MACE-MPA-0 (machine-learned potential) predicts that W7Ta in P4/mmm, No. 123 (remark: without LO-TO splitting) has a highest Γ-point phonon frequency of 206 cm^-1.
PBEsol gives ZnCd3TeS3 in Pmm2, No. 25 (remark: doubtful) a directionally averaged hole effective mass (harmonic mean) of 0.224 m₀.
r2SCAN+SOC predicts that Zr2CuAs3 in P-4m2, No. 115 has a N(E) within ~0.2 eV of E_F of 0.340 states/eV per atom.
PBEsol gives Zr3NbAl2C2 in P3m1 a N(E) within ~0.2 eV of E_F of 0.376 states/eV per atom, a shear modulus (VRH average) of 99.20 GPa, a Hill Young's modulus E_H of 241.8 GPa, a C11 of 275.4 GPa, a C12 of 69.53 GPa and a C13 of 89.56 GPa.
r2SCAN+rVV10 gives Pb4O2F2IBr in Cmm2, No. 35 a volume of 22.5 Å^3/atom.
HSE06 predicts that chalcopyrite MgSnAs2 in I-42d has a volume of 27.6 Å^3/atom.
MACE-MPA-0 (machine-learned potential) predicts that MgLa2HfO6 in R3 (remark: without LO-TO splitting) has a highest Γ-point phonon frequency of 679 cm^-1.
r2SCAN-L predicts that ZnCuNiZr in F-43m, No. 216 has a volume of 14.5 Å^3/atom.
N12 gives InPtRh2 in P4/mmm, No. 123 a lowest Γ-point phonon frequency excluding acoustic modes (imaginary reported as negative) of 107.0 cm^-1.
r²SCAN gives IrLiK2Br6 in P-3m1, No. 164 an ε_s of 9.3.
PBEsol gives AlIn2Sc in P4/mmm, No. 123 (on the lattice of YIn2Al) a ρ × λ parallel to the c axis of 12.67 10⁻¹⁶ Ω m².
PBEsol predicts that Y2GeSi2 in Immm (remark: without LO-TO splitting) has a highest Γ-point phonon frequency of 399 cm^-1.